Relaxed structures from a DFT study of HI adsorbed on Ir(111) precovered with 1.9 hfac per nm²

They can include metastable forms and reference structures, such as a clean host or a free molecule. Learned potentials proposed many of the starting structures, and made any amorphous part.

A slab (C15F18H4IIr150O6), relaxed in rev-vdW-DF2 with the first 100 atoms held:
194
Lattice="13.643 0 0 -6.8215 11.8152 0 0 0 30" pbc="T T F"
Ir 1.364 0.788 6
Ir 4.093 0.788 6
Ir 6.821 0.788 6
Ir 9.55 0.788 6
Ir 12.279 0.788 6
Ir 0 3.151 6
Ir 2.729 3.151 6
Ir 5.457 3.151 6
Ir 8.186 3.151 6
Ir 10.914 3.151 6
Ir -1.364 5.514 6
Ir 1.364 5.514 6
Ir 4.093 5.514 6
Ir 6.822 5.514 6
Ir 9.55 5.514 6
Ir -2.729 7.877 6
Ir 0 7.877 6
Ir 2.729 7.877 6
Ir 5.457 7.877 6
Ir 8.186 7.877 6
Ir -4.093 10.24 6
Ir -1.364 10.24 6
Ir 1.364 10.24 6
Ir 4.093 10.24 6
Ir 6.822 10.24 6
Ir 0 0 8.228
Ir 2.729 0 8.228
Ir 5.457 0 8.228
Ir 8.186 0 8.228
Ir 10.914 0 8.228
Ir -1.364 2.363 8.228
Ir 1.364 2.363 8.228
Ir 4.093 2.363 8.228
Ir 6.822 2.363 8.228
Ir 9.55 2.363 8.228
Ir -2.729 4.726 8.228
Ir 0 4.726 8.228
Ir 2.729 4.726 8.228
Ir 5.457 4.726 8.228
Ir 8.186 4.726 8.228
Ir -4.093 7.089 8.228
Ir -1.364 7.089 8.228
Ir 1.364 7.089 8.228
Ir 4.093 7.089 8.228
Ir 6.821 7.089 8.228
Ir -5.457 9.452 8.228
Ir -2.729 9.452 8.228
Ir 0 9.452 8.228
Ir 2.729 9.452 8.228
Ir 5.457 9.452 8.228
Ir 0 1.575 10.456
Ir 2.729 1.575 10.456
Ir 5.457 1.575 10.456
Ir 8.186 1.575 10.456
Ir 10.914 1.575 10.456
Ir -1.364 3.938 10.456
Ir 1.364 3.938 10.456
Ir 4.093 3.938 10.456
Ir 6.822 3.938 10.456
Ir 9.55 3.938 10.456
Ir -2.729 6.301 10.456
Ir 0 6.301 10.456
Ir 2.729 6.301 10.456
Ir 5.457 6.301 10.456
Ir 8.186 6.301 10.456
Ir -4.093 8.665 10.456
Ir -1.364 8.665 10.456
Ir 1.364 8.665 10.456
Ir 4.093 8.665 10.456
Ir 6.821 8.665 10.456
Ir -5.457 11.027 10.456
Ir -2.729 11.027 10.456
Ir 0 11.027 10.456
Ir 2.729 11.027 10.456
Ir 5.457 11.027 10.456
Ir 1.364 0.788 12.684
Ir 4.093 0.788 12.684
Ir 6.821 0.788 12.684
Ir 9.55 0.788 12.684
Ir 12.279 0.788 12.684
Ir 0 3.151 12.684
Ir 2.729 3.151 12.684
Ir 5.457 3.151 12.684
Ir 8.186 3.151 12.684
Ir 10.914 3.151 12.684
Ir -1.364 5.514 12.684
Ir 1.364 5.514 12.684
Ir 4.093 5.514 12.684
Ir 6.822 5.514 12.684
Ir 9.55 5.514 12.684
Ir -2.729 7.877 12.684
Ir 0 7.877 12.684
Ir 2.729 7.877 12.684
Ir 5.457 7.877 12.684
Ir 8.186 7.877 12.684
Ir -4.093 10.24 12.684
Ir -1.364 10.24 12.684
Ir 1.364 10.24 12.684
Ir 4.093 10.24 12.684
Ir 6.822 10.24 12.684
Ir 2.725 0.017 14.898
Ir 5.459 0.002 14.889
Ir 13.631 0.01 14.921
Ir 12.281 2.343 14.944
Ir 1.361 2.37 14.902
Ir 4.083 2.378 14.914
Ir 6.822 2.37 14.908
Ir 9.566 2.353 14.906
Ir -2.72 4.73 14.892
Ir 0.009 4.73 14.93
Ir 2.727 4.723 14.903
Ir 5.456 4.714 14.93
Ir 8.188 4.723 14.893
Ir -4.075 7.099 14.926
Ir -1.361 7.093 14.93
Ir 1.348 7.085 14.913
Ir 4.089 7.102 14.914
Ir 6.826 7.087 14.878
Ir -0.004 9.447 14.893
Ir -5.447 9.457 14.902
Ir -2.726 9.453 14.895
Ir 2.735 9.454 14.922
Ir 5.45 9.455 14.9
Ir 1.375 11.803 14.897
Ir 4.098 11.803 14.908
Ir -1.386 3.935 17.049
Ir 6.835 8.644 17.046
Ir -5.46 11.003 17.044
Ir -0.009 1.542 17.117
Ir 5.447 1.554 17.067
Ir 8.155 1.562 17.053
Ir 10.872 1.602 17.119
Ir 4.107 3.936 17.118
Ir 1.378 3.953 17.147
Ir 9.558 3.953 17.058
Ir 2.719 6.315 17.051
Ir 5.472 6.32 17.056
Ir 8.165 6.306 17.067
Ir 4.063 8.632 17.136
Ir -4.107 8.689 17.113
Ir 1.341 8.684 17.078
Ir -0.008 11.029 17.068
Ir -2.71 11.059 17.059
Ir 2.713 1.557 17.184
Ir 6.842 3.945 17.158
Ir -2.732 6.279 17.164
Ir 0.005 6.315 17.165
Ir -1.375 8.682 17.183
Ir 2.717 11.047 17.191
Ir 5.467 10.989 17.151
O 0.557 1.364 19.049
O -3.532 8.946 19.036
O 10.484 1.201 19.056
C 1.831 1.891 19.104
C -2.272 8.378 19.099
C 3.48 11.648 19.115
C 1.669 3.437 19.234
O 3.945 4.217 19.212
C -2.503 6.86 19.243
O 4.401 8.638 19.213
C 4.891 11.007 19.235
O -0.258 5.962 19.275
C 2.782 4.198 19.722
C -1.456 5.982 19.683
C 4.988 9.639 19.701
H 0.757 3.647 19.797
I 7.182 3.852 19.838
H -3.447 6.692 19.773
H 5.559 11.685 19.786
F 8.176 0.193 20.172
H 5.597 4.183 20.206
F -1.468 10.361 20.19
F -4.275 11.704 20.205
C 2.562 1.23 20.29
C -1.518 9.017 20.285
C 2.538 11.365 20.303
F 3.859 1.629 20.384
F -0.251 8.556 20.393
F 2.546 6.412 20.538
F 2.278 10.046 20.453
F -1.233 3.764 20.577
C -1.786 4.971 20.812
F 7.093 9.919 20.765
F 10.524 4.784 20.95
C 2.647 5.127 20.949
C 5.886 9.336 20.924
F 6.069 8.015 21.085
F 1.961 1.576 21.461
F -2.153 8.714 21.451
F 3.101 11.8 21.46
F 1.578 4.832 21.701
F 3.753 5.026 21.725
F -1.307 5.439 21.983
F 5.321 9.83 22.047

A slab (C15F18H4IIr150O6), relaxed in rev-vdW-DF2 with the first 100 atoms held:
194
Lattice="13.643 0 0 -6.8215 11.8152 0 0 0 30" pbc="T T F"
Ir 1.364 0.788 6
Ir 4.093 0.788 6
Ir 6.821 0.788 6
Ir 9.55 0.788 6
Ir 12.279 0.788 6
Ir 0 3.151 6
Ir 2.729 3.151 6
Ir 5.457 3.151 6
Ir 8.186 3.151 6
Ir 10.914 3.151 6
Ir -1.364 5.514 6
Ir 1.364 5.514 6
Ir 4.093 5.514 6
Ir 6.822 5.514 6
Ir 9.55 5.514 6
Ir -2.729 7.877 6
Ir 0 7.877 6
Ir 2.729 7.877 6
Ir 5.457 7.877 6
Ir 8.186 7.877 6
Ir -4.093 10.24 6
Ir -1.364 10.24 6
Ir 1.364 10.24 6
Ir 4.093 10.24 6
Ir 6.822 10.24 6
Ir 0 0 8.228
Ir 2.729 0 8.228
Ir 5.457 0 8.228
Ir 8.186 0 8.228
Ir 10.914 0 8.228
Ir -1.364 2.363 8.228
Ir 1.364 2.363 8.228
Ir 4.093 2.363 8.228
Ir 6.822 2.363 8.228
Ir 9.55 2.363 8.228
Ir -2.729 4.726 8.228
Ir 0 4.726 8.228
Ir 2.729 4.726 8.228
Ir 5.457 4.726 8.228
Ir 8.186 4.726 8.228
Ir -4.093 7.089 8.228
Ir -1.364 7.089 8.228
Ir 1.364 7.089 8.228
Ir 4.093 7.089 8.228
Ir 6.821 7.089 8.228
Ir -5.457 9.452 8.228
Ir -2.729 9.452 8.228
Ir 0 9.452 8.228
Ir 2.729 9.452 8.228
Ir 5.457 9.452 8.228
Ir 0 1.575 10.456
Ir 2.729 1.575 10.456
Ir 5.457 1.575 10.456
Ir 8.186 1.575 10.456
Ir 10.914 1.575 10.456
Ir -1.364 3.938 10.456
Ir 1.364 3.938 10.456
Ir 4.093 3.938 10.456
Ir 6.822 3.938 10.456
Ir 9.55 3.938 10.456
Ir -2.729 6.301 10.456
Ir 0 6.301 10.456
Ir 2.729 6.301 10.456
Ir 5.457 6.301 10.456
Ir 8.186 6.301 10.456
Ir -4.093 8.665 10.456
Ir -1.364 8.665 10.456
Ir 1.364 8.665 10.456
Ir 4.093 8.665 10.456
Ir 6.821 8.665 10.456
Ir -5.457 11.027 10.456
Ir -2.729 11.027 10.456
Ir 0 11.027 10.456
Ir 2.729 11.027 10.456
Ir 5.457 11.027 10.456
Ir 1.364 0.788 12.684
Ir 4.093 0.788 12.684
Ir 6.821 0.788 12.684
Ir 9.55 0.788 12.684
Ir 12.279 0.788 12.684
Ir 0 3.151 12.684
Ir 2.729 3.151 12.684
Ir 5.457 3.151 12.684
Ir 8.186 3.151 12.684
Ir 10.914 3.151 12.684
Ir -1.364 5.514 12.684
Ir 1.364 5.514 12.684
Ir 4.093 5.514 12.684
Ir 6.822 5.514 12.684
Ir 9.55 5.514 12.684
Ir -2.729 7.877 12.684
Ir 0 7.877 12.684
Ir 2.729 7.877 12.684
Ir 5.457 7.877 12.684
Ir 8.186 7.877 12.684
Ir -4.093 10.24 12.684
Ir -1.364 10.24 12.684
Ir 1.364 10.24 12.684
Ir 4.093 10.24 12.684
Ir 6.822 10.24 12.684
Ir 2.733 -0.001 14.91
Ir 5.445 0.005 14.93
Ir 10.913 0.008 14.904
Ir 1.375 2.358 14.906
Ir 4.085 2.361 14.903
Ir 6.806 2.365 14.895
Ir 9.552 2.358 14.915
Ir 12.277 2.362 14.907
Ir -2.721 4.729 14.875
Ir 0.005 4.746 14.91
Ir 2.735 4.736 14.944
Ir 5.444 4.734 14.931
Ir 8.185 4.737 14.906
Ir -4.096 7.092 14.907
Ir -1.35 7.101 14.933
Ir 1.363 7.09 14.903
Ir 4.093 7.077 14.934
Ir 6.829 7.088 14.903
Ir -0.001 9.45 14.864
Ir 5.466 9.443 14.892
Ir 8.191 9.434 14.92
Ir -2.738 9.455 14.948
Ir 2.735 9.456 14.885
Ir 1.336 11.808 14.915
Ir 6.822 11.811 14.875
Ir 4.076 8.71 17.05
Ir -0.001 1.558 17.067
Ir 8.172 1.576 17.067
Ir -1.372 3.943 17.075
Ir 1.334 3.902 17.051
Ir 6.862 3.942 17.052
Ir 9.558 3.945 17.069
Ir 4.11 3.95 17.105
Ir -2.72 6.255 17.059
Ir 2.698 6.294 17.128
Ir 5.438 6.319 17.099
Ir -4.111 8.674 17.121
Ir -1.364 8.676 17.063
Ir 1.412 8.693 17.11
Ir -5.511 11.034 17.066
Ir -2.746 11.044 17.112
Ir 0.02 11.009 17.114
Ir 2.729 11.044 17.058
Ir 5.459 11.024 17.067
Ir 2.693 1.563 17.195
Ir 5.468 1.616 17.183
Ir 10.912 1.58 17.183
Ir 8.212 6.28 17.18
Ir 6.794 8.668 17.191
Ir -0.012 6.302 17.342
O -0.555 9.564 18.837
O 4.552 3.609 19.032
O 5.526 6.868 19.025
C 0.587 8.732 19.036
C 4.778 2.251 19.106
O 2.323 6.212 19.128
C 6.614 7.713 19.107
C 3.376 1.563 19.25
C 7.877 6.811 19.248
O -3.923 8.375 19.194
O -2.956 11.02 19.191
C 0.993 6.17 19.315
C 0.116 7.316 19.258
C 9.099 7.422 19.728
C 3.402 0.21 19.775
H 7.606 5.922 19.835
H -0.823 7.237 19.817
I 11.006 1.713 19.872
H 2.744 2.218 19.865
F 6.966 2.608 20.041
F 1.147 3.87 20
F 5.264 9.428 20.12
F 1.65 10.629 20.075
C 1.378 9.3 20.226
H 10.386 0.241 20.29
C 5.762 2.023 20.273
C 0.595 5.072 20.311
C 6.366 8.661 20.294
F -0.747 4.89 20.393
F 2.543 8.666 20.424
F 5.989 0.706 20.503
F 7.414 9.495 20.497
F 9.927 5.52 20.877
C -3.904 6.858 21.017
F 1.457 0.235 21.102
C -4.037 11.768 21.169
F -2.715 7.424 21.276
F 5.285 2.563 21.418
F 6.185 7.957 21.438
F 0.644 9.184 21.363
F 1.036 5.405 21.543
F -3.878 10.501 21.566
F 3.326 0.764 22.098
F 8.93 7.055 22.075

A slab (C15F18H4IIr150O6), relaxed in rev-vdW-DF2 with the first 100 atoms held:
194
Lattice="13.643 0 0 -6.8215 11.8152 0 0 0 30" pbc="T T F"
Ir 1.364 0.788 6
Ir 4.093 0.788 6
Ir 6.821 0.788 6
Ir 9.55 0.788 6
Ir 12.279 0.788 6
Ir 0 3.151 6
Ir 2.729 3.151 6
Ir 5.457 3.151 6
Ir 8.186 3.151 6
Ir 10.914 3.151 6
Ir -1.364 5.514 6
Ir 1.364 5.514 6
Ir 4.093 5.514 6
Ir 6.822 5.514 6
Ir 9.55 5.514 6
Ir -2.729 7.877 6
Ir 0 7.877 6
Ir 2.729 7.877 6
Ir 5.457 7.877 6
Ir 8.186 7.877 6
Ir -4.093 10.24 6
Ir -1.364 10.24 6
Ir 1.364 10.24 6
Ir 4.093 10.24 6
Ir 6.822 10.24 6
Ir 0 0 8.228
Ir 2.729 0 8.228
Ir 5.457 0 8.228
Ir 8.186 0 8.228
Ir 10.914 0 8.228
Ir -1.364 2.363 8.228
Ir 1.364 2.363 8.228
Ir 4.093 2.363 8.228
Ir 6.822 2.363 8.228
Ir 9.55 2.363 8.228
Ir -2.729 4.726 8.228
Ir 0 4.726 8.228
Ir 2.729 4.726 8.228
Ir 5.457 4.726 8.228
Ir 8.186 4.726 8.228
Ir -4.093 7.089 8.228
Ir -1.364 7.089 8.228
Ir 1.364 7.089 8.228
Ir 4.093 7.089 8.228
Ir 6.821 7.089 8.228
Ir -5.457 9.452 8.228
Ir -2.729 9.452 8.228
Ir 0 9.452 8.228
Ir 2.729 9.452 8.228
Ir 5.457 9.452 8.228
Ir 0 1.575 10.456
Ir 2.729 1.575 10.456
Ir 5.457 1.575 10.456
Ir 8.186 1.575 10.456
Ir 10.914 1.575 10.456
Ir -1.364 3.938 10.456
Ir 1.364 3.938 10.456
Ir 4.093 3.938 10.456
Ir 6.822 3.938 10.456
Ir 9.55 3.938 10.456
Ir -2.729 6.301 10.456
Ir 0 6.301 10.456
Ir 2.729 6.301 10.456
Ir 5.457 6.301 10.456
Ir 8.186 6.301 10.456
Ir -4.093 8.665 10.456
Ir -1.364 8.665 10.456
Ir 1.364 8.665 10.456
Ir 4.093 8.665 10.456
Ir 6.821 8.665 10.456
Ir -5.457 11.027 10.456
Ir -2.729 11.027 10.456
Ir 0 11.027 10.456
Ir 2.729 11.027 10.456
Ir 5.457 11.027 10.456
Ir 1.364 0.788 12.684
Ir 4.093 0.788 12.684
Ir 6.821 0.788 12.684
Ir 9.55 0.788 12.684
Ir 12.279 0.788 12.684
Ir 0 3.151 12.684
Ir 2.729 3.151 12.684
Ir 5.457 3.151 12.684
Ir 8.186 3.151 12.684
Ir 10.914 3.151 12.684
Ir -1.364 5.514 12.684
Ir 1.364 5.514 12.684
Ir 4.093 5.514 12.684
Ir 6.822 5.514 12.684
Ir 9.55 5.514 12.684
Ir -2.729 7.877 12.684
Ir 0 7.877 12.684
Ir 2.729 7.877 12.684
Ir 5.457 7.877 12.684
Ir 8.186 7.877 12.684
Ir -4.093 10.24 12.684
Ir -1.364 10.24 12.684
Ir 1.364 10.24 12.684
Ir 4.093 10.24 12.684
Ir 6.822 10.24 12.684
Ir 8.192 0.006 14.915
Ir 10.905 0.006 14.906
Ir 13.63 0.006 14.941
Ir 12.283 2.349 14.915
Ir 1.367 2.354 14.908
Ir 4.088 2.361 14.9
Ir 6.828 2.353 14.913
Ir 9.546 2.352 14.896
Ir -2.722 4.729 14.885
Ir 0.013 4.721 14.912
Ir 2.732 4.705 14.921
Ir 5.441 4.729 14.93
Ir 8.185 4.726 14.88
Ir -4.08 7.099 14.928
Ir -1.368 7.095 14.868
Ir 1.344 7.07 14.928
Ir 4.091 7.081 14.912
Ir 6.817 7.085 14.898
Ir -5.437 9.443 14.908
Ir -2.728 9.451 14.907
Ir 0.008 9.451 14.884
Ir 2.726 9.462 14.894
Ir 5.46 9.468 14.909
Ir -4.079 11.812 14.933
Ir -1.375 11.8 14.914
Ir 5.465 1.567 17.046
Ir -1.398 3.933 17.039
Ir 9.536 3.96 17.045
Ir -5.472 11.017 17.043
Ir -0.039 1.578 17.11
Ir 2.74 1.575 17.143
Ir 8.147 1.573 17.128
Ir 10.883 1.604 17.142
Ir 4.09 3.949 17.126
Ir 6.838 3.944 17.057
Ir -2.732 6.274 17.077
Ir -0.027 6.335 17.131
Ir 2.689 6.298 17.074
Ir 8.176 6.287 17.071
Ir 4.077 8.643 17.053
Ir -1.326 8.701 17.106
Ir 1.381 8.672 17.07
Ir 6.836 8.653 17.058
Ir -2.729 11.027 17.149
Ir 0.02 11.011 17.072
Ir 5.454 10.975 17.113
Ir 1.34 3.92 17.185
Ir 5.458 6.317 17.17
Ir 2.741 11.011 17.205
Ir -4.098 8.668 17.341
O -1.551 6.562 18.832
O 0.08 2.149 19.044
C -1.703 7.968 19.034
C 1.189 2.971 19.109
O 4.948 10.877 19.052
C 3.668 11.387 19.12
C 10.621 1.118 19.229
O 8.316 1.849 19.211
C 2.422 2.033 19.241
O 4.242 3.605 19.224
O -3.029 10.731 19.151
C -3.165 8.263 19.258
C -3.725 9.592 19.321
C 9.473 1.864 19.704
C 3.66 2.576 19.705
H 2.137 1.127 19.785
H 11.539 1.371 19.78
H -3.703 7.483 19.81
I 5.5 6.543 19.859
F -5.664 10.853 19.974
H 4.928 4.994 20.11
F 0.459 7.918 20.077
C -0.808 8.369 20.219
F 2.976 9.364 20.203
C 1.005 3.919 20.312
F -0.182 4.545 20.28
C -4.883 9.795 20.308
C 2.982 10.711 20.324
F 5.535 1.295 20.404
F 1.978 4.866 20.377
F 7.953 8.709 20.407
F -0.764 9.701 20.397
F 1.706 11.124 20.49
F 10.681 3.639 20.713
C 4.436 1.929 20.873
C 9.649 2.79 20.931
F 8.545 3.519 21.163
F -1.3 7.82 21.365
F 1.067 3.214 21.477
F -4.382 10.041 21.538
F 3.653 11.004 21.468
F 3.695 1.052 21.561
F 4.852 2.898 21.726
F 9.926 2.065 22.034

A slab (C15F18H4IIr150O6), relaxed in rev-vdW-DF2 with the first 100 atoms held:
194
Lattice="13.643 0 0 -6.8215 11.8152 0 0 0 30" pbc="T T F"
Ir 1.364 0.788 6
Ir 4.093 0.788 6
Ir 6.821 0.788 6
Ir 9.55 0.788 6
Ir 12.279 0.788 6
Ir 0 3.151 6
Ir 2.729 3.151 6
Ir 5.457 3.151 6
Ir 8.186 3.151 6
Ir 10.914 3.151 6
Ir -1.364 5.514 6
Ir 1.364 5.514 6
Ir 4.093 5.514 6
Ir 6.822 5.514 6
Ir 9.55 5.514 6
Ir -2.729 7.877 6
Ir 0 7.877 6
Ir 2.729 7.877 6
Ir 5.457 7.877 6
Ir 8.186 7.877 6
Ir -4.093 10.24 6
Ir -1.364 10.24 6
Ir 1.364 10.24 6
Ir 4.093 10.24 6
Ir 6.822 10.24 6
Ir 0 0 8.228
Ir 2.729 0 8.228
Ir 5.457 0 8.228
Ir 8.186 0 8.228
Ir 10.914 0 8.228
Ir -1.364 2.363 8.228
Ir 1.364 2.363 8.228
Ir 4.093 2.363 8.228
Ir 6.822 2.363 8.228
Ir 9.55 2.363 8.228
Ir -2.729 4.726 8.228
Ir 0 4.726 8.228
Ir 2.729 4.726 8.228
Ir 5.457 4.726 8.228
Ir 8.186 4.726 8.228
Ir -4.093 7.089 8.228
Ir -1.364 7.089 8.228
Ir 1.364 7.089 8.228
Ir 4.093 7.089 8.228
Ir 6.821 7.089 8.228
Ir -5.457 9.452 8.228
Ir -2.729 9.452 8.228
Ir 0 9.452 8.228
Ir 2.729 9.452 8.228
Ir 5.457 9.452 8.228
Ir 0 1.575 10.456
Ir 2.729 1.575 10.456
Ir 5.457 1.575 10.456
Ir 8.186 1.575 10.456
Ir 10.914 1.575 10.456
Ir -1.364 3.938 10.456
Ir 1.364 3.938 10.456
Ir 4.093 3.938 10.456
Ir 6.822 3.938 10.456
Ir 9.55 3.938 10.456
Ir -2.729 6.301 10.456
Ir 0 6.301 10.456
Ir 2.729 6.301 10.456
Ir 5.457 6.301 10.456
Ir 8.186 6.301 10.456
Ir -4.093 8.665 10.456
Ir -1.364 8.665 10.456
Ir 1.364 8.665 10.456
Ir 4.093 8.665 10.456
Ir 6.821 8.665 10.456
Ir -5.457 11.027 10.456
Ir -2.729 11.027 10.456
Ir 0 11.027 10.456
Ir 2.729 11.027 10.456
Ir 5.457 11.027 10.456
Ir 1.364 0.788 12.684
Ir 4.093 0.788 12.684
Ir 6.821 0.788 12.684
Ir 9.55 0.788 12.684
Ir 12.279 0.788 12.684
Ir 0 3.151 12.684
Ir 2.729 3.151 12.684
Ir 5.457 3.151 12.684
Ir 8.186 3.151 12.684
Ir 10.914 3.151 12.684
Ir -1.364 5.514 12.684
Ir 1.364 5.514 12.684
Ir 4.093 5.514 12.684
Ir 6.822 5.514 12.684
Ir 9.55 5.514 12.684
Ir -2.729 7.877 12.684
Ir 0 7.877 12.684
Ir 2.729 7.877 12.684
Ir 5.457 7.877 12.684
Ir 8.186 7.877 12.684
Ir -4.093 10.24 12.684
Ir -1.364 10.24 12.684
Ir 1.364 10.24 12.684
Ir 4.093 10.24 12.684
Ir 6.822 10.24 12.684
Ir -0.004 0.009 14.945
Ir 2.744 0.003 14.941
Ir 8.197 0.007 14.92
Ir 10.91 0.009 14.909
Ir -1.355 2.35 14.923
Ir 1.371 2.356 14.908
Ir 4.089 2.363 14.905
Ir 6.832 2.356 14.913
Ir 9.555 2.357 14.891
Ir -2.72 4.739 14.905
Ir 0.01 4.72 14.902
Ir 2.733 4.708 14.917
Ir 5.441 4.731 14.931
Ir 8.187 4.727 14.876
Ir -4.087 7.097 14.903
Ir -1.376 7.092 14.921
Ir 1.362 7.09 14.891
Ir 4.091 7.087 14.905
Ir 6.81 7.088 14.887
Ir -2.733 9.444 14.906
Ir -0.011 9.445 14.897
Ir -5.448 9.454 14.905
Ir 2.723 9.47 14.901
Ir 5.459 9.47 14.908
Ir -1.376 11.799 14.906
Ir 5.473 1.575 17.046
Ir 9.538 3.959 17.04
Ir 8.162 6.282 17.049
Ir -0.035 1.583 17.113
Ir 8.159 1.582 17.133
Ir 10.89 1.605 17.141
Ir 6.841 3.947 17.057
Ir -1.381 3.955 17.053
Ir 4.092 3.952 17.125
Ir -2.72 6.287 17.131
Ir 0.012 6.317 17.078
Ir 2.687 6.304 17.07
Ir 4.064 8.649 17.051
Ir 1.361 8.66 17.078
Ir 6.839 8.659 17.058
Ir -5.449 11.009 17.063
Ir -2.689 11.044 17.122
Ir 0.038 11.022 17.061
Ir 5.469 10.975 17.107
Ir 2.743 1.57 17.161
Ir 1.338 3.939 17.185
Ir 5.459 6.321 17.157
Ir -4.123 8.646 17.161
Ir -1.352 8.679 17.197
Ir 2.757 11.011 17.225
O 0.056 2.178 19.041
C 1.169 3 19.108
C -2.118 9.276 19.11
O -2.309 10.639 19.06
O 4.993 10.878 19.05
C 3.712 11.38 19.135
C 10.643 1.122 19.219
O 8.339 1.856 19.217
O 4.231 3.619 19.228
O -3.032 6.266 19.208
C -3.534 8.624 19.233
C 2.392 2.061 19.259
C 9.474 1.805 19.747
C 3.649 2.583 19.694
C -3.559 7.272 19.748
H 2.098 1.159 19.81
H 11.557 1.386 19.774
I 5.327 6.668 19.827
H -4.168 9.297 19.822
F -0.205 4.626 20.212
H 4.904 5.092 20.163
F 2.852 9.394 20.186
C 0.965 3.964 20.295
C -1.195 8.975 20.307
F -0.063 9.693 20.252
F 5.648 1.507 20.41
F 1.959 4.884 20.391
F -0.857 7.666 20.388
C 3.073 10.715 20.373
F 1.899 11.296 20.713
C 4.438 1.918 20.843
F 10.466 3.62 20.865
F 8.569 5.885 20.946
C 9.621 2.58 21.076
C 9.393 6.945 21.095
F 3.794 0.87 21.378
F 3.898 10.828 21.444
F 8.448 3.056 21.512
F 0.958 3.27 21.466
F 8.656 7.982 21.546
F -1.827 9.295 21.472
F 4.639 2.839 21.821
F 10.155 1.8 22.036
F -3.33 6.638 22.027
